α-Ti in P63/mmc, (11-22) facet / r²SCAN / γ_surf: 2.27 J/m2 [experimental value: Ti (P63/mmc): mean surface energy = 1.7 J/m²]
Ag10 Al2 La1 in Fmmm, (010) facet / r²SCAN / γ_surf: 0.94 J/m2
Ba1 Ca2 Sb2 in P-3m1, (0001) facet / r2SCAN+rVV10 / γ_surf: 0.59 J/m2
Hg5 Pb1 in Pmmn, (100) facet / r2SCAN+rVV10 / γ_surf: 0.51 J/m2
pyrochlore Sm2Zr2O7, (111) facet / r²SCAN (remark: may be polar) / γ_surf: 1.64 J/m2
Au5 Ca4 Ge3 in P-6m2, (20-21) facet / r²SCAN (remark: perhaps lowered by a distortion) / γ_surf: 0.84 J/m2
B2 O6 Sn1 Zn1 in R-3, (01-12) facet / r²SCAN / γ_surf: 1.01 J/m2
Al2 As4 Sr3 in C2/c, (001) facet / r2SCAN+rVV10 / γ_surf: 0.78 J/m2
Cu5 La5 Ni2 in C2/m, (20-3) facet, no spin / r²SCAN / γ_surf: 0.94 J/m2
Al1 Nd1 O4 Sr1 in I4mm, (100) facet / r2SCAN+rVV10 / γ_surf: 1.67 J/m2
Co1 La1 Sb2 in P4/nmm, (101) facet / r²SCAN / γ_surf: 0.79 J/m2
N3 Sn1 Ti4 in P63/mmc, (0001) facet / r²SCAN / γ_surf: 1.42 J/m2
ordered Tl3Te1.5S0.5 in C2/m, (11-1) facet / r2SCAN+rVV10 / γ_surf: 0.29 J/m2
Bi1 Sm1 Te3 in R3m, (11-20) facet / r2SCAN+D4 / γ_surf: 0.61 J/m2
Cu3 Se4 Si1 in I-42m, (211) facet / r²SCAN / γ_surf: 0.47 J/m2
Ca3 Mn1 Ni1 O6 in R-3c, (10-11) facet / r²SCAN / γ_surf: 1.35 J/m2